Within PET-OMat-S (machine-learned potential), a (100)-oriented orthorhombic TiNiSi surface (Pnma, orthorhombic) (9.2 Å film) is found to have a surface energy of 2.50 J/m².
Within PBE, BaSrNbTiO6 (P4/nmm) (remark: doubtful: it includes the strain energy of another functional's geometry) is found to have a formation energy of -3.09 eV per atom.
Within r²SCAN, C substituting for N in MoN (P63/mmc) (1 in 16) is found to have a substitution energy of 0.44 eV.
Within revPBE, a Bi_Ge center in monoclinic GeSiN2O (Cm, monoclinic) (25% Bi) is found to have a net spin moment of the cell of 1 μB and a largest spin moment on one atom of 0.253 μB.